When Zr2Ni6Cu in #12 is calculated with r²SCAN, the elastic constant (C44) is 69.4 GPa, the elastic constant (C55) is 64.9 GPa, the elastic constant (C66) is 79.0 GPa, the elastic constant (C15) is -13.3 GPa, the elastic constant (C25) is 27.1 GPa and the elastic constant (C35) is -6.2 GPa.
We ran r²SCAN on La2MgPt3Sn4 in P-4m2 and found that its resistivity times mean free path along worst axis is 31.7 ×10⁻¹⁶ Ω m².
We ran r2SCAN+rVV10 on Al3(PO4)2F3·7H2O in #2 and found that its mean electron effective mass is 0.56 electron masses.
When CsInAl2Cl8 in #148 is calculated with r2SCAN + SOC, the valence spin splitting is 0.00 meV, the valence spin splitting coefficient α is 0.00 eV Å, the conduction spin splitting is 0.00 meV and the conduction spin splitting coefficient α is 0.00 eV Å.
We ran r2SCAN+U on LiMnPaO5 in #15 and found that its electron density of states mass is 3.4 m_e, its effective density of conduction states at 300 K is 1.6e+20 per cm³, its distance to the next conduction band of its spin is 0.39 eV, its distance to the conduction bottom of the other spin is 0.59 eV, its hole mass is 2.7 m_e and its hole density of states mass is 1.9 m_e.
When KTl2InBr4 in P2/m is calculated with r2SCAN+rVV10, the nearest neighbours (K–Br) is 3.25 Å, the nearest neighbours (In–Br) is 3.28 Å and the nearest neighbours (Tl–Br) is 3.30 Å.
When MgZnMoO4 in #74 is calculated with r2SCAN+U, the quadrupole coupling size (Zn) is 5.00 MHz, the highest NQR line (Zn) is 1.40 MHz, the field gradient Vzz (Mo) is 14.3 ×10²¹ V/m², the field gradient's asymmetry (Mo) is 0.53, the quadrupole coupling size (Mo) is 7.60 MHz and the highest NQR line (Mo) is 2.17 MHz.
We ran r2SCAN+rVV10 on Rb2PaBr4Cl2 in C2/m and found that its mean Bader basin volume (Rb) is 29.6 Å³, its mean Bader basin volume (Pa) is 20.1 Å³, its mean Bader basin volume (Br) is 39.6 Å³ and its mean Bader basin volume (Cl) is 33.2 Å³.